Simulation summary

[PET-OMAD-S (machine-learned potential)] Au2InSn (P-6m2), (3,3) superlattice: shear modulus (Hill average) = 22.35 GPa, Young's modulus (Hill average) = 61.59 GPa, Poisson's ratio (Hill average) = 0.378, longitudinal speed of sound in a polycrystal = 3.114 km/s, transverse speed of sound in a polycrystal = 1.379 km/s, elastic Debye temperature = 164.9 K
[PET-OMat-S (machine-learned potential)] FeCoNi2 (P4/mmm): shear modulus (Hill average) = 92.16 GPa, Young's modulus (Hill average) = 237.7 GPa, elastic constant C11 = 248.6 GPa, elastic constant C12 = 177.2 GPa, elastic constant C13 = 140.2 GPa, elastic constant C33 = 282.7 GPa
[DFT-r2SCAN] ordered Zn0.5Cd0.5Se (R3m), (1,1) superlattice: shear modulus (Hill average) = 20.85 GPa, Young's modulus (Hill average) = 55.74 GPa, Poisson's ratio (Hill average) = 0.337, longitudinal speed of sound in a polycrystal = 3.944 km/s, transverse speed of sound in a polycrystal = 1.956 km/s, elastic Debye temperature = 221.8 K
[PET-MAD-S 1.6 (machine-learned potential)] ordered Ta0.5Nb0.5Pd (Pmma), (1,1) superlattice: shear modulus (Hill average) = 45.23 GPa, Young's modulus (Hill average) = 125.5 GPa, Poisson's ratio (Hill average) = 0.388, longitudinal speed of sound in a polycrystal = 4.483 km/s, transverse speed of sound in a polycrystal = 1.921 km/s, elastic Debye temperature = 254.0 K
[SevenNet-l3i5 (machine-learned potential)] MnCuCo4Sn2 (P4/mmm), 1 + 1 superlattice: shear modulus (Hill average) = 49.32 GPa, Young's modulus (Hill average) = 132.0 GPa, elastic constant C11 = 181.7 GPa, elastic constant C12 = 97.32 GPa, elastic constant C13 = 123.2 GPa, elastic constant C33 = 173.2 GPa
[PET-OMAD-S (machine-learned potential)] Zr8Rh2CuAg (Pmma), (2,2) superlattice: shear modulus (Hill average) = 44.41 GPa, Young's modulus (Hill average) = 118.8 GPa, Poisson's ratio (Hill average) = 0.338, longitudinal speed of sound in a polycrystal = 4.755 km/s, transverse speed of sound in a polycrystal = 2.354 km/s, elastic Debye temperature = 294.2 K
[PET-OMat-S (machine-learned potential)] ordered Ta0.5Nb0.5Ir3 (P-6m2), (1,1) superlattice: shear modulus (Hill average) = 168.6 GPa, Young's modulus (Hill average) = 428.2 GPa, highest zone-centre vibration of the computed cell = 203.7 cm⁻¹, Poisson's ratio (Hill average) = 0.270, longitudinal speed of sound in a polycrystal = 5.231 km/s, transverse speed of sound in a polycrystal = 2.936 km/s
[MACE-MPA-0 (machine-learned potential)] Cu2AlGaO4 (P-6m2), 2 + 2 superlattice: shear modulus (Hill average) = 63.99 GPa, Young's modulus (Hill average) = 168.2 GPa, Poisson's ratio (Hill average) = 0.314, longitudinal speed of sound in a polycrystal = 6.552 km/s, transverse speed of sound in a polycrystal = 3.411 km/s, elastic Debye temperature = 513.1 K